TlIn2Ga2O6(AsO4) in R-3; r2SCAN+rVV10; total magnetic moment per atom: 0.00 Bohr magnetons per atom
Th2SiC in R-3m, (01-15) facet; r2SCAN+rVV10; E_surf: 1.26 J m-2
Rb8Zn11GeS16 in C2; r²SCAN; formation energy from the elements: -1.10 eV per atom
CdAs2O6 (cadmium metaarsenate) in P-31m; HSE; formation energy from the elements: -1.30 eV per atom
Sr4Zr3O10 in Pbca; G0W0 with spin-orbit coupling; theoretical band gap: 5.92 eV
LaNi2B2C (lanthanum nickel borocarbide) in I4/mmm; r²SCAN; ρ_calc: 6.90 g/cm3; cohesion energy: 6.01 eV per atom; DOS at EF: 0.356 per eV per atom
VMoAs22Te12Se24 in P1; r2SCAN+rVV10 (remark: the magnetic order is undecided); maximum on-site magnetic moment: 2.06 Bohr magnetons; saturation magnetisation μ_0M_s: 0.04 T; energy of the lowest non-ferromagnetic order relative to the ferromagnetic state: 0.0 meV per magnetic atom
Al4Mo2O9 in P-3c1, (10-10) facet; r2SCAN+U; E_surf: 2.16 J m-2
NaLaZr2O6 in Pmc21, pair: La Na; a learned potential, in random cells that it relaxed and DFT didn't; MLIP ordering energy (MLIP-relaxed cells, no DFT relaxation): 24 meV atom⁻¹
Cs2SnSe3 in C2/m; HSE; theoretical min. direct gap: 2.78 eV; bandgap calculated with spin–orbit coupling (SOC): 2.75 eV
1T-manganese(IV) oxide; r2SCAN+rVV10; formation energy from the elements: -1.99 eV per atom; vs experiment: MnO2 (β, P42/mnm): formation enthalpy -520 kJ/mol (298.15 K)
SrScC3 in C2/m; r2SCAN+rVV10; ρ_calc: 3.86 g/cm3; energy relative to competing phases: 183 meV atom⁻¹; cohesion energy: 6.04 eV per atom; DOS at EF: 0.14 per eV per atom
ordered Ti2Se0.5S0.5 in P4mm; r2SCAN+rVV10; V/N: 17.6 A^3/atom
LaCu3Ti4O12 in Immm; HSE; theoretical band gap: 0.55 eV
monoclinic nickel diphosphide; the RPA on two polymorphs (on r2SCAN's orbitals); RPA total-energy difference with respect to the other phase (positive if this one is higher): 5 meV atom⁻¹
C40 tantalum disilicide in P6222; r²SCAN; total magnetic moment per atom: 0.00 Bohr magnetons per atom
Ag2Al2Sn3GeS8 in P21; r2SCAN+rVV10; formation energy from the elements: -0.64 eV per atom
Na4CaSc(PO4)3 in R3c, (0001) facet; r²SCAN; E_surf: 0.62 J m-2
Cu2AuO4 in C2/c, (11-1) facet; r2SCAN+U+rVV10; E_surf: 1.30 J m-2
CuMgPS4 in I-4; HSE; theoretical band gap: 3.28 eV
CaMg3Cd4Ge8N16 in P1; HSE06+D3; V/N: 12.3 A^3/atom
Hf3Zn in P63/mmc; a learned potential, on a structure that the potential relaxed and DFT didn't; V_MLIP (MLIP-relaxed geometry, not DFT-relaxed): 20.04 A^3/atom; MLIP formation energy (MLIP-relaxed structure, no DFT relaxation): -0.024 eV per atom; machine-learned force field energy above the hull of competing phases (MLFF-optimised geometry, not optimised by DFT): 117 meV atom⁻¹
LaIrPO in P4/nmm; r²SCAN; V/N: 17.4 A^3/atom
AgScHfSe4 in P4122, (110) facet; r²SCAN; ionisation energy: 5.71 eV